Calculated properties

## formation of the RuO2(OH)⁻ product ion from gas-phase RuO2(OH)2⁻ by OH loss
ωB97M-V//ωB97X-D3(BJ) results
remark: not checked against measurements
D(0 K): 2.49 eV

## bond cleavage in isolated MoF2(NH2)⁻ giving MoF2 + NH2⁻
ωB97M-V//ωB97X-D3(BJ) results
remark: not checked against measurements; a ground state's spin is unsure
D(0 K): 3.84 eV

## gas-phase dissociation CF3CHFCF3⁻ (much stretched) → CF3CHF⁻ + CF3, parent molecule: 1,1,1,2,3,3,3-heptafluoropropane
ωB97M-V//ωB97X-D3(BJ) results
remark: not checked against measurements
D(0 K): 2.64 eV

## gas-phase dissociation BMe2(OtBu)⁺ → BMe(OtBu)⁺ + CH3
ωB97M-V//ωB97X-D3(BJ) results
remark: not checked against measurements
D(0 K): 0.29 eV

## gas-phase dissociation Al(iPr)2⁺ → Al(iPr)⁺ + iPr
ωB97M-V//ωB97X-D3(BJ) results
remark: not checked against measurements
D(0 K): 2.67 eV

## breakup of the free negative ion TeOF3⁻ into TeOF2⁻ and F fragments
ωB97M-V//ωB97X-D3(BJ) results
remark: not checked against measurements
D(0 K): 4.49 eV

## gas-phase dissociation GeCl2(thf)⁺ → GeCl2 + THF⁺, thf: tetrahydrofuran
ωB97M-V//ωB97X-D3(BJ) results
remark: not checked against measurements
D(0 K): 1.59 eV

## removal of a neutral PH3 fragment from Co(CO)2(NO)(PH3)⁺ in vacuum to leave Co(CO)2(NO)⁺
ωB97M-V//ωB97X-D3(BJ) results
remark: not checked against measurements; far from the other functionals; spin-contaminated
D(0 K): 1.29 eV

## the gas-phase dissociation HfBr⁺ → Hf⁺ + Br
ωB97M-V//ωB97X-D3(BJ) results
remark: not checked against measurements; includes a large, rough spin-orbit shift; spin-contaminated; an atom's spin-orbit lowering may be too small
D(0 K): 3.79 eV

## gas-phase dissociation InMe2(NC4H8)⁺ → InMe2⁺ + NC4H8, ligand: pyrrolidino
ωB97M-V//ωB97X-D3(BJ) results
remark: not checked against measurements
D(0 K): 1.75 eV

## the gas-phase dissociation TaF5(PH3)⁻ → TaF4(PH3) + F⁻
ωB97M-V//ωB97X-D3(BJ) results
remark: not checked against measurements
D(0 K): 3.71 eV

## the gas-phase dissociation IrH(chd)⁺ → Ir(chd) + H⁺, chd: 1,3-cyclohexadiene
ωB97M-V//ωB97X-D3(BJ) results
remark: not checked against measurements
D(0 K): 9.72 eV

## gas-phase dissociation MgH(NHMe)⁺ → Mg(NHMe)⁺ + H
ωB97M-V//ωB97X-D3(BJ) results
remark: not checked against measurements
D(0 K): 2.27 eV

## gas-phase fragmentation of the rearranged RuI2(CO)4⁺ cation to RuI(CO)4⁺ and atomic iodine
ωB97M-V//ωB97X-D3(BJ) results
remark: not checked against measurements; includes a large, rough spin-orbit shift
D(0 K): 1.59 eV

## gas-phase dissociation NiCl2(NHMe2)⁺ (in loosely held pieces) → NiCl(NHMe2) + Cl⁺
ωB97M-V//ωB97X-D3(BJ) results
remark: not checked against measurements; a ground state's spin is unsure
D(0 K): 7.00 eV

## the gas-phase dissociation ZrMeCl⁻ → ZrCl⁻ + CH3
ωB97M-V//ωB97X-D3(BJ) results
remark: not checked against measurements
D(0 K): 3.10 eV

## breakup of the free negative ion SbOCl2⁻ into SbOCl⁻ and Cl fragments
ωB97M-V//ωB97X-D3(BJ) results
remark: not checked against measurements
D(0 K): 3.88 eV

## gas-phase dissociation InMe2(NMe2)⁻ → InMe2 + NMe2⁻
ωB97M-V//ωB97X-D3(BJ) results
remark: not checked against measurements
D(0 K): 2.52 eV

## reaction IrH2F⁺(g) → IrH2⁺(g) + F(g)
ωB97M-V//ωB97X-D3(BJ) results
remark: not checked against measurements
D(0 K): 3.32 eV

## breakup of free CHFClI⁻ (a cluster of weakly interacting fragments) into the CFClI⁻ anion and neutral H
ωB97M-V//ωB97X-D3(BJ) results
remark: not checked against measurements
D(0 K): 3.09 eV

## gas-phase dissociation GaCl3(PMe3)⁻ → GaCl2(PMe3)⁻ + Cl
ωB97M-V//ωB97X-D3(BJ) results
remark: not checked against measurements
D(0 K): 2.84 eV

## loss of Cl⁻ from gaseous OsOCl3⁻ to give OsOCl2
ωB97M-V//ωB97X-D3(BJ) results
remark: not checked against measurements
D(0 K): 2.34 eV

## gas-phase dissociation TaF5(thf)⁻ → TaF5⁻ + THF, thf: tetrahydrofuran
ωB97M-V//ωB97X-D3(BJ) results
remark: not checked against measurements
D(0 K): 0.57 eV

## gas-phase dissociation ZnMe(OtBu)⁻ → Zn(OtBu)⁻ + CH3
ωB97M-V//ωB97X-D3(BJ) results
remark: not checked against measurements; the ion is at best metastable
D(0 K): 1.34 eV

## the gas-phase dissociation Mg(SH)2⁺ → Mg(SH) + SH⁺
ωB97M-V//ωB97X-D3(BJ) results
remark: not checked against measurements
D(0 K): 4.68 eV

## removal of a neutral NO fragment from Co(CO)2(NO)⁺ in vacuum to leave Co(CO)2⁺
ωB97M-V//ωB97X-D3(BJ) results
remark: not checked against measurements; unsure, as CCSD(T) disagrees; spin-contaminated
D(0 K): 0.90 eV

## gas-phase dissociation AlMe2(NEtMe)⁻ → AlMe2 + NEtMe⁻
ωB97M-V//ωB97X-D3(BJ) results
remark: not checked against measurements; the ion is at best metastable
D(0 K): 3.24 eV

## removal of a neutral CO fragment from MoBr(CO)4⁺ in vacuum to leave MoBr(CO)3⁺
ωB97M-V//ωB97X-D3(BJ) results
remark: not checked against measurements; far from the other functionals; a ground state's spin is unsure
D(0 K): 1.19 eV

## loss of F⁻ from gaseous SnFI⁻ to give SnI
ωB97M-V//ωB97X-D3(BJ) results
remark: not checked against measurements
D(0 K): 3.17 eV

## gas-phase dissociation GaCl2(OMe)⁻ → GaCl(OMe)⁻ + Cl
ωB97M-V//ωB97X-D3(BJ) results
remark: not checked against measurements
D(0 K): 2.99 eV

## gas-phase dissociation Sn(OMe)⁻ → Sn + OCH3⁻
ωB97M-V//ωB97X-D3(BJ) results
remark: not checked against measurements; an atom's spin-orbit lowering may be too small
D(0 K): 2.51 eV

## gas-phase dissociation Ir(allyl)(CO)3⁺ → Ir(CO)3 + allyl⁺
ωB97M-V//ωB97X-D3(BJ) results
remark: not checked against measurements
D(0 K): 3.45 eV